Simulation summary

compound	case	method	R(B-C) in the transition-state geometry, new bond [Å]	transition-state interatomic distance of the C–C bond made in the reaction [Å]	transition-state interatomic distance of the B–C bond broken in the reaction [Å]	lower bound on the imaginary frequency of the transition state [cm⁻¹]
otherwise H-covered diamond(001)-2×1	reaction B(CH3)3(g) → B(CH3)2* + CH3* (dissociative adsorption) at the two atoms of one dimer (bare C and bare C), 1.01 nm² cell	r²SCAN+rVV10	1.94	2.47	1.68	144